Simulation summary

Tl4Ga4Se2TeS5 in Pm was studied in PBEsol, where its hole effective mass (harmonic mean over directions) equals 0.482 mₑ.

Within PBEsol, the (1 0 0) facet of GeO2 (germanium oxide) in P43212 (t_film = 7.5 Å) is found to have a VBM depth below vacuum of 7.55 eV.

Al_Zn in kesterite-type copper zinc silicon selenide (site fraction 1/4) was studied in AM05 (remark: doubtful: it includes the strain energy of another functional's geometry), where its substitution energy E_sub equals 0.89 eV.

The (0 1 0) facet of CsPbBr3 (caesium lead bromide) in Pnma (t_film = 9.0 Å) was studied in LDA, where its average distance from each atom to its closest neighbor equals 2.932 Å, its film thickness (nucleus to nucleus) equals 6.875 Å and its shortest interatomic distance equals 2.744 Å.